| formula | symmetry | case | functional | remark | result |
|---|---|---|---|---|---|
| triclinic C7H10N2O2 | P-1 | - | DFT (LDA) | - | theoretical smallest direct gap 4.283 eV |
| Mg6RhPt5 | Cmmm | -4.5% uniaxial strain along [010], other dimensions held | DFT (r2SCAN) | - | mean distance to the nearest neighbour 2.619 Å; shortest distance from Mg to its first shell of neighbours 2.609 Å; longest distance from Mg to its first shell of neighbours 3.300 Å |
| Mn6S4SeTe | Cm | +0.5% uniaxial strain along [001] | DFT (r2SCAN) | not the ground state | volume 24.5 Å³ per atom |
| tetragonal VCa2O4 | I-42d | spins ferromagnetic | LDA+U | - | largest spin moment on one atom 0.937 μB |